DFT results

We ran r²SCAN on an O atom (bonded to 1 In and 2 Ga at 1.80 to 2.20 Å) in amorphous In-Ga-Zn-O (In:Ga:Zn = 2:1:1) (quenched structure 8, no defects) (remark: such values missed their lab check; a learned potential made the glass; the sign means little, as η is near 1) and found that its ¹⁷O quadrupolar coupling constant C_Q is 4.77 MHz and its η_Q is 0.95.

We ran LAK on r²SCAN geometries on an O atom (bonded to 1 Ga and 3 Zn; 2.83 Å from the defect) at an O vacancy holding one H (charge -1; as H on metal; the missing O was bonded to 1 In, 1 Ga and 2 Zn; nearest metals Zn at 1.6 Å, Zn at 1.8 Å, Ga at 2.2 Å, In at 2.3 Å and Zn at 2.6 Å) in amorphous In-Ga-Zn-O (In:Ga:Zn = 1:3:6) (remark: such values missed their lab check; a learned potential made the glass; it may ionize in a larger cell; metals trap two of the electrons, and in HSE06 such forms are almost never as stable as charge +1) and found that its ¹⁷O quadrupolar coupling constant C_Q is 3.05 MHz.

We ran r²SCAN on an O atom (bonded to 3 In and 1 Ga at 2.11 to 2.19 Å) in amorphous In-Ga oxide (In:Ga = 1:2) (defect-free, quenched sample 5) (remark: such values missed their lab check; a learned potential made the glass) and found that its ¹⁷O quadrupolar coupling constant C_Q is 2.55 MHz and its η_Q is 0.38.

We ran LAK on r²SCAN geometries on an O atom (bonded to 2 In and 2 Zn; 2.83 Å from the defect) at an O vacancy holding one H (charge -1; as H on metal; the missing O was bonded to 4 Zn; nearest metals Zn at 1.6 Å, Zn at 1.6 Å, Zn at 1.8 Å, Zn at 2.1 Å and Zn at 3.3 Å) in amorphous In-Zn oxide (In:Zn = 1:2) (remark: such values missed their lab check; a learned potential made the glass; it may ionize in a larger cell; metals trap two of the electrons, and in HSE06 such forms are almost never as stable as charge +1) and found that its ¹⁷O quadrupolar coupling constant C_Q is 2.49 MHz.

When an O atom (bonded to 2 In and 2 Ga at 1.91 to 2.30 Å) in amorphous ternary oxide containing indium and gallium in a mole ratio of 2 to 1 (quenched structure 8, no defects) is calculated with HSE06 on r²SCAN geometries (remark: such values missed their lab check; a learned potential made the glass), the ¹⁷O quadrupolar coupling constant C_Q is 3.45 MHz.

When an O atom (bonded to 1 In and 3 Ga; 2.39 Å from the defect) at an O vacancy with one H 3.0 Å away (charge +1; as H on metal; the missing O was bonded to 2 In and 2 Ga; the metals nearest to the vacant site are In at 2.2 Å, Ga at 2.4 Å, Ga at 2.4 Å, In at 2.8 Å and Ga at 3.4 Å) in amorphous ternary oxide containing indium and gallium in a mole ratio of 1 to 1 is calculated with r²SCAN (remark: such values missed their lab check; a learned potential made the glass; the sign means little, as η is near 1), the ¹⁷O quadrupolar coupling constant C_Q is 4.60 MHz and the η_Q is 0.96.

We ran r²SCAN on an O atom (bonded to 3 Ga; 3.63 Å from the defect) at an O vacancy holding one H (charge -1; as H on metal; the missing O was bonded to 1 In and 2 Ga; nearest metals Ga at 1.8 Å, In at 2.1 Å, Ga at 2.1 Å, Ga at 3.4 Å and Ga at 3.6 Å) in amorphous ternary oxide containing indium and gallium in a mole ratio of 1 to 5 (remark: such values missed their lab check; a learned potential made the glass; metals trap two of the electrons, and in HSE06 such forms are almost never as stable as charge +1) and found that its ¹⁷O quadrupolar coupling constant C_Q is 5.41 MHz and its η_Q is 0.44.

When an O atom (bonded to 3 In and 1 Ga; 3.41 Å from the defect) at an O vacancy holding one H (charge +1; as H on metal; the missing O was bonded to 3 In and 1 Ga; nearest metals Ga at 2.0 Å, In at 2.1 Å, In at 2.2 Å, In at 2.4 Å and In at 3.6 Å) in amorphous In-Ga oxide (In:Ga = 3:1) is calculated with HSE06 on r²SCAN geometries (remark: such values missed their lab check; a learned potential made the glass), the ¹⁷O quadrupolar coupling constant C_Q is 2.75 MHz.

We ran r²SCAN on an O atom (bonded to 2 Ga and 1 Zn at 1.81 to 1.94 Å) (the higher in coupling of 2 such) in amorphous In-Ga-Zn-O (In:Ga:Zn = 1:4:1) (quenched structure 4, no defects) (remark: such values missed their lab check; a learned potential made the glass) and found that its ¹⁷O quadrupolar coupling constant C_Q is 5.44 MHz and its η_Q is 0.49.

When an O atom (bonded to 1 Ga and 2 Zn; 2.25 Å from the defect) at an O vacancy (charge +2; the missing O was bonded to 2 Ga and 2 Zn; nearest metals Ga at 2.1 Å, Zn at 2.2 Å, Ga at 2.4 Å, Ga at 3.5 Å and Zn at 3.5 Å) in amorphous ternary oxide containing gallium and zinc in a mole ratio of 2 to 1 is calculated with HSE06 on r²SCAN geometries (remark: such values missed their lab check; a learned potential made the glass; includes a lasting rearrangement of the glass), the ¹⁷O quadrupolar coupling constant C_Q is 6.61 MHz.

We ran HSE06 on r²SCAN geometries on an O atom (bonded to 1 In, 1 Ga and 2 Zn; 2.96 Å from the defect) at an O vacancy holding one H (charge -1; as H on metal; the missing O was bonded to 1 In and 2 Ga; nearest metals Ga at 1.7 Å, Ga at 1.8 Å, In at 2.4 Å, Zn at 2.8 Å and Zn at 3.2 Å) in InGaZnO4 with an amorphous structure (remark: such values missed their lab check; a learned potential made the glass; metals trap two of the electrons, and in HSE06 such forms are almost never as stable as charge +1) and found that its ¹⁷O quadrupolar coupling constant C_Q is -1.95 MHz.

When an O atom (bonded to 2 In, 1 Ga and 1 Zn; 3.28 Å from the defect) at an O vacancy holding two H (charge 0; as two H on metals; the missing O was bonded to 2 In and 1 Ga; nearest metals Ga at 2.0 Å, In at 2.0 Å, In at 2.2 Å, Ga at 3.2 Å and Ga at 3.4 Å) in amorphous In-Ga-Zn-O (In:Ga:Zn = 3:2:1) is calculated with LAK on r²SCAN geometries (remark: such values missed their lab check; a learned potential made the glass), the ¹⁷O quadrupolar coupling constant C_Q is -2.64 MHz.

We ran LAK on r²SCAN geometries on an O atom (bonded to 3 In; 3.08 Å from the defect) at an O vacancy (charge 0; the missing O was bonded to 2 In and 2 Zn; nearest metals In at 1.6 Å, Zn at 1.9 Å, In at 2.2 Å, Zn at 2.7 Å and In at 3.8 Å) in amorphous In-Zn oxide (In:Zn = 5:1) (remark: such values missed their lab check; a learned potential made the glass; it may ionize in a larger cell) and found that its ¹⁷O quadrupolar coupling constant C_Q is 4.42 MHz.

We ran r²SCAN on an O atom (bonded to 1 Ga and 2 Zn; 2.93 Å from the defect) at an O vacancy holding one H (charge -1; as H on metal; the missing O was bonded to 2 Ga and 1 Zn; nearest metals Zn at 1.7 Å, Ga at 1.9 Å, Zn at 2.5 Å, Zn at 3.0 Å and Ga at 3.1 Å) in amorphous Ga-Zn oxide (Ga:Zn = 1:1) (remark: such values missed their lab check; a learned potential made the glass; metals trap two of the electrons; includes a lasting rearrangement of the glass; the sign means little, as η is near 1) and found that its ¹⁷O quadrupolar coupling constant C_Q is 4.34 MHz and its η_Q is 0.94.

When an O atom (bonded to 4 Zn; 3.87 Å from the defect) at an O vacancy with one H 2.1 Å away (charge +1; as H on metal; the missing O was bonded to 3 Ga; the metals nearest to the vacant site are Ga at 1.9 Å, Ga at 2.2 Å, Ga at 2.4 Å, Zn at 2.6 Å and Zn at 2.7 Å) in amorphous ternary oxide containing gallium and zinc in a mole ratio of 1 to 2 is calculated with r²SCAN (remark: such values missed their lab check; a learned potential made the glass), the ¹⁷O quadrupolar coupling constant C_Q is 1.13 MHz and the η_Q is 0.75.

When an O atom (bonded to 3 Ga at 1.89 to 2.07 Å) in amorphous Ga2O3 (defect-free, quenched sample 6) is calculated with HSE06 on r²SCAN geometries (remark: such values missed their lab check; a learned potential made the glass), the ¹⁷O quadrupolar coupling constant C_Q is 4.66 MHz.

We ran LAK on r²SCAN geometries on an O atom (bonded to 1 In, 1 Ga and 2 Zn; 3.02 Å from the defect) at an O vacancy holding one H (charge -1; as H on metal; the missing O was bonded to 1 In and 3 Zn; nearest metals Zn at 2.0 Å, Zn at 2.2 Å, In at 2.2 Å, Zn at 2.4 Å and Zn at 3.2 Å) in amorphous In-Ga-Zn-O (In:Ga:Zn = 2:1:3) (remark: such values missed their lab check; a learned potential made the glass; it may ionize in a larger cell; metals trap two of the electrons, and in HSE06 such forms are almost never as stable as charge +1; the sign means little, as η is near 1) and found that its ¹⁷O quadrupolar coupling constant C_Q is -1.95 MHz.

When an O atom (bonded to 3 Ga; 2.85 Å from the defect) at an O vacancy (charge 0; the missing O was bonded to 3 Ga; nearest metals Ga at 1.5 Å, Ga at 1.5 Å, Ga at 2.0 Å, Ga at 3.2 Å and Zn at 3.3 Å) in amorphous Ga-Zn oxide (Ga:Zn = 5:1) is calculated with LAK on r²SCAN geometries (remark: such values missed their lab check; a learned potential made the glass), the ¹⁷O quadrupolar coupling constant C_Q is 5.69 MHz.

We ran r²SCAN on an O atom (bonded to 4 In at 2.07 to 2.33 Å) in amorphous ternary oxide containing indium and zinc in a mole ratio of 2 to 1 (quenched structure 6, no defects) (remark: such values missed their lab check; a learned potential made the glass) and found that its ¹⁷O quadrupolar coupling constant C_Q is -2.65 MHz and its η_Q is 0.59.

We ran HSE06 on r²SCAN geometries on an O atom (bonded to 4 Zn; 2.20 Å from the defect) at interstitial H (charge -1; as a hydroxyl; nearest metals Zn at 2.2 Å, Zn at 2.3 Å, Zn at 2.4 Å, Zn at 2.4 Å and Zn at 2.5 Å) in amorphous ternary oxide containing indium and zinc in a mole ratio of 1 to 5 (remark: such values missed their lab check; a learned potential made the glass; metals trap two of the electrons, and in HSE06 such forms are almost never as stable as charge +1; includes a lasting rearrangement of the glass) and found that its ¹⁷O quadrupolar coupling constant C_Q is -2.83 MHz.

When an O atom (bonded to 2 In, 1 Ga and 1 Zn; 3.23 Å from the defect) at interstitial H (charge +1; as a hydroxyl; nearest metals Zn at 2.5 Å, Zn at 2.6 Å, In at 2.8 Å, In at 2.8 Å and In at 3.2 Å) in amorphous In-Ga-Zn-O (In:Ga:Zn = 2:1:2) is calculated with r²SCAN (remark: such values missed their lab check; a learned potential made the glass; includes a lasting rearrangement of the glass), the ¹⁷O quadrupolar coupling constant C_Q is -3.39 MHz and the η_Q is 0.43.

When an O atom (bonded to 1 Ga and 2 Zn; 1.69 Å from the defect) at interstitial H (charge -1; as a hydroxyl; nearest metals Zn at 2.3 Å, Zn at 2.4 Å, Zn at 2.6 Å, Ga at 2.6 Å and Zn at 2.6 Å) in amorphous ternary oxide containing gallium and zinc in a mole ratio of 1 to 5 is calculated with LAK on r²SCAN geometries (remark: such values missed their lab check; a learned potential made the glass; metals trap two of the electrons, and in HSE06 such forms are almost never as stable as charge +1; includes a lasting rearrangement of the glass), the ¹⁷O quadrupolar coupling constant C_Q is 3.66 MHz.

When an O atom (bonded to 2 In and 2 Ga; 3.68 Å from the defect) at interstitial H (charge +1; as a hydroxyl; nearest metals Ga at 2.4 Å, In at 2.6 Å, In at 2.7 Å, Zn at 2.8 Å and In at 3.0 Å) in amorphous In-Ga-Zn-O (In:Ga:Zn = 3:1:1) is calculated with HSE06 on r²SCAN geometries (remark: such values missed their lab check; a learned potential made the glass), the ¹⁷O quadrupolar coupling constant C_Q is 3.00 MHz.